compound, space group, case, method, result
AuCu3-type MgPd3, -, "partner: Cu(001), face: (0 0 1)", r²SCAN, adhesion work on the Cu(001) surface (r2SCAN meta-GGA) 3.07 J/m²; wetting ratio Wad/2γ with Cu(001) (r²SCAN) 0.88
VW5B3, "Cm, No. 8", partner: Cu(001), r²SCAN, adhesion work on the Cu(001) surface (r2SCAN meta-GGA) 4.19 J/m²; wetting ratio Wad/2γ with Cu(001) (r²SCAN) 1.20
Co2Rh2Be3Si, "P-4m2, No. 115", partner: Cu(001), r²SCAN, adhesion work on the Cu(001) surface (r2SCAN meta-GGA) 3.22 J/m²
rhombohedral MoB2, -, "partner: Cu(001), face: (0 0 1)", r²SCAN, adhesion work on the Cu(001) surface (r2SCAN meta-GGA) 3.54 J/m²; wetting ratio Wad/2γ with Cu(001) (r²SCAN) 1.01